Simulation summary

Ge3Si3SeN7 in P1, no. 1, middle dopant–dopant configuration | PBEsol | shortest Se–Se distance: 4.713 Å